Within EAM (force field), AlCuCo (P3m1) (remark: doubtful: it relaxed to a cell whose proportions differ from the given one's by over 8%) is found to have an average volume per atom of 13 Å³/atom.